Calculated properties

## WSO₂ (space group P4/mmm)
r2SCAN meta-GGA results
remark: doubtful: the cell and its end members may not have kept one structure
ΔE_mix vs. Pm3̄m WO₃ and Pm3̄m WS₃: 5.712 meV atom⁻¹

## W₂S₅O (space group I4/mmm)
r2SCAN meta-GGA results
remark: doubtful: the cell and its end members may not have kept one structure
ΔE_mix vs. Pm3̄m WO₃ and Pm3̄m WS₃: 48.26 meV atom⁻¹

## WS₂O (space group P4/mmm)
r2SCAN meta-GGA results
remark: doubtful: the cell and its end members may not have kept one structure
ΔE_mix vs. Pm3̄m WO₃ and Pm3̄m WS₃: -4.425 meV atom⁻¹